Calculated properties

DFT-PBE gives a boron-on-germanium substitution (BGe) (site 3 of 5) in monoclinic ordered Si0.5Ge2.5N4 (Pm, No. 6) (1 in 10) (remark: doubtful: the moment doesn't fit the electron count, so bands are partly filled on this k-mesh) a cell spin magnetic moment of 0.852 μ_B and a maximum site-projected spin moment of 0.242 μ_B. DFT (LDA) predicts that neutral interstitial bromine (Br(i)) in tetragonal BaBrCl (P4/nmm, No. 129) (24-atom cell) (remark: doubtful) has a cell spin magnetic moment of 0.333 μ_B and a maximum site-projected spin moment of 0.128 μ_B.